Calculated properties

TiGeO₄ in Cmmm, no. 65, -0.8% biaxial strain in the (001) plane by PBE → lowest optical phonon at the zone centre (negative if imaginary) 80.88 cm⁻¹
α-Ti in P63/mmc by PBE → lowest optical phonon at the zone centre (negative if imaginary) 133.0 cm⁻¹
LaAu in Cmcm, no. 63, at 2 GPa by r2SCAN → lowest optical phonon at the zone centre (negative if imaginary) 61.31 cm⁻¹
RuCo₂PdSi₈ in P4/mmm, no. 123 by SevenNet-l3i5 (machine-learned potential) (remark: doubtful: it relaxed to a cell whose proportions differ from the given one's by over 8%) → lowest optical phonon at the zone centre (negative if imaginary) -34.20 cm⁻¹
AlCd₂ in I4/mmm, no. 139, on the lattice of AlAu2 by AM05 → lowest optical phonon at the zone centre (negative if imaginary) 147.0 cm⁻¹
GaAsP₂S₆ in R3, no. 146, on the lattice of GaAsP2Se6 by rVV10 → lowest optical phonon at the zone centre (negative if imaginary) -52.52 cm⁻¹
HgZn₃S₄ in Pm, no. 6, +1% biaxial strain in the (010) plane by PET-OMAD-S (machine-learned potential) → lowest optical phonon at the zone centre (negative if imaginary) 33.22 cm⁻¹
CsN₂ in I4/mmm, no. 139 by LDA → lowest optical phonon at the zone centre (negative if imaginary) 177.5 cm⁻¹
ferrous selenide, two-dimensional structure, +1.5% biaxial strain in its plane by PBE (remark: doubtful) → lowest optical phonon at the zone centre (negative if imaginary) 146.8 cm⁻¹
skutterudite SrOs₄Sb₁₂ by PET-OMAD-S (machine-learned potential) → lowest optical phonon at the zone centre (negative if imaginary) 39.89 cm⁻¹
Cd₂AsI, two-dimensional structure by LDA → lowest optical phonon at the zone centre (negative if imaginary) 33.18 cm⁻¹
wurtzite aluminium nitride by PW91 → lowest optical phonon at the zone centre (negative if imaginary) 236.7 cm⁻¹
Na₄Au₂CSe in Amm2, no. 38 by PET-OMAD-S (machine-learned potential) → lowest optical phonon at the zone centre (negative if imaginary) 24.55 cm⁻¹
germanium(IV) sulfide, two-dimensional structure, +0.8% biaxial strain in its plane by PBE → lowest optical phonon at the zone centre (negative if imaginary) 123.8 cm⁻¹
Sr₂TeCl₂ in Ibam, no. 72 by PET-MAD-S 1.6+D3(BJ) (machine-learned potential) → lowest optical phonon at the zone centre (negative if imaginary) -50.95 cm⁻¹
zinc silicon nitride in P3m1, no. 156 by revPBE → lowest optical phonon at the zone centre (negative if imaginary) 157.8 cm⁻¹
PtCuAl2 in P2/m by PBEsol → lowest optical phonon at the zone centre (negative if imaginary) 106.2 cm⁻¹
magnesium silicon nitride in P3m1, no. 156 by PET-OMAD-S (machine-learned potential) → lowest optical phonon at the zone centre (negative if imaginary) 189.5 cm⁻¹
CaTi₂SnO₆ in P4/mmm, no. 123 by MACE-MPA-0+D3(BJ) (machine-learned potential) → lowest optical phonon at the zone centre (negative if imaginary) -181.0 cm⁻¹
Mg₂CdZnO₄ in Pm, no. 6, +2% biaxial strain in the (001) plane, other dimensions held by PBEsol → lowest optical phonon at the zone centre (negative if imaginary) 83.44 cm⁻¹
TiNbNO₃ in P2₁, no. 4, on the lattice of ZrNbNO3 by PBEsol → lowest optical phonon at the zone centre (negative if imaginary) 117.1 cm⁻¹, mean electronic relative permittivity 8.668, long-wavelength refractive index (mean over directions) 2.944
antifluorite potassium hexachlorostannate(IV), +2.25% biaxial strain in the (001) plane by PBE → lowest optical phonon at the zone centre (negative if imaginary) -43.64 cm⁻¹
InSbSeTe2, sheet, +6% biaxial strain in its plane by PBE → lowest optical phonon at the zone centre (negative if imaginary) -36.21 cm⁻¹
HgBa₂CuO₄ in P4/mmm, no. 123, +3% biaxial strain in the (001) plane by MACE-MPA-0 (machine-learned potential) → lowest optical phonon at the zone centre (negative if imaginary) 30.85 cm⁻¹